Simulation summary

formula  symmetry  case  method  remark  γ_surf [J/m2]
MgZrRh  Pnma  (001) surface, 8.2 Å film  DFT (PBEsol)  -  1.84
WPt4Cu3  I4/mmm  (100) surface, 5.8 Å film  BEEF-vdW  doubtful: it includes the strain energy of another functional's geometry  1.97
Ti4SnN2O(11-20) surface  P-6m2  7.6 Å film  SevenNet-l3i5 (machine-learned potential)  -  1.36
Fe6Co(101) surface  I4/mmm  8.3 Å film  BEEF-vdW  doubtful: it includes the strain energy of another functional's geometry  2.54
CaGa2SiN4  I-42m  (100) surface, 9.8 Å film  r2SCAN meta-GGA  -  2.31
In4SbSe3(100) surface  I4/mmm  11.8 Å film  PET-MAD-S 1.6 (machine-learned potential)  -  0.25
CdGePAs(010) surface  Cc  12.4 Å film  SevenNet-0 (machine-learned potential)  -  0.46
ordered Ga0.2Al0.8N(100) surface  I-4  7.0 Å film  DFT-LDA  doubtful: it includes the strain energy of another functional's geometry  4.34
NbPtCu  P-6m2  (11-20) surface, 8.6 Å film  r2SCAN meta-GGA  -  2.39
SnGe3Se3Te  R3m  (11-20) surface, 4.0 Å film  SevenNet-l3i5 (machine-learned potential)  -  0.16
Sc3Ga2N5  Immm  (010) surface, 8.9 Å film  DFT-LDA  doubtful: it includes the strain energy of another functional's geometry  1.24
CeCoGe3(100) surface  I4mm  10.6 Å film  PET-OMat-S (machine-learned potential)  -  0.96
Ni6Cu5Al(001) surface  Immm  16.0 Å film  DFT (PBEsol)  -  2.27
Ni2Ge3O8(100) surface  C2/m  14.1 Å film  r2SCAN meta-GGA  -  0.64
Mg2YPd4Al  R-3m  (11-20) surface, 4.5 Å film  HSE06 hybrid DFT  doubtful: it includes the strain energy of another functional's geometry  1.11
Ag3Cu2(110) surface  P4mm  8.1 Å film  PET-MAD-S 1.6 (machine-learned potential)  -  1.19